Calculated properties

## Li2PbO3 [C2/c]
r²SCAN results
electron effective mass: 0.42 m_0

## C₇H₁₀O₆ [No. 4]
r2SCAN+rVV10 results
conduction-band density-of-states effective mass: 8.4 m_0
conduction band effective density of states Nc at 300 K: 6.1e+20 cm⁻³
energy difference between the first and second conduction bands: 0.00 eV
m*_DOS,h: 21 m_0
NV (300 K): 2.5e+21 cm⁻³
energy offset between the first and second valence bands: 0.00 eV

## Sn₂Pd₃RhLa₂ [No. 156]
r²SCAN results
reflectivity (450 nm): 40 %
reflectivity (550 nm): 39 %
reflectivity (633 nm): 45 %
reflectivity (650 nm): 45 %

## Cr₂WV₃ [No. 123]
r²SCAN results
maximum ρλ over the transport axes: 21.5 ×10⁻¹⁶ Ω m²